Simulation summary

According to DFT (PBEsol), CoNi(11-20) [#166] (film thickness 6.1 Å) (remark: doubtful) has a spin polarisation near the Fermi level of -72.47 %.